DFT results

When vacant O site near the boundary between Al2SiO5 and GaN(0001) (amorphous Al2SiO5 side of interface 1, 0.8 Å in, GaN Ga face (0001), bonded to 2 Al + 1 Ga) is calculated with r2SCAN (remark: one site in one model; shallow levels aren't counted; a lower structure may be missing), the equilibrium charge state with EF = E_VBM of GaN is 2 e and the q (EF at GaN CBM) is 0.00 e.

When S on N's site with added H near the interface of Si3N4 on the polar faces of GaN (3.9 Å from the Si3N4/Ga-face GaN(0001) interface (interface 1), on the GaN side) is calculated with r2SCAN (remark: one site in one model; shallow levels aren't counted), the equilibrium charge state with EF = E_VBM of GaN is 2 e and the q (EF at GaN CBM) is 0.00 e.

When O on N's site near the interface of Al2O3 on GaN(0001) (0.9 Å into the GaN from interface 1, the Ga face, (0001), of GaN against Al2O3) is calculated with TASK (remark: one site in one model; shallow levels aren't counted), the equilibrium charge state with EF = E_VBM of GaN is 1 e and the q (EF at GaN CBM) is -1 e.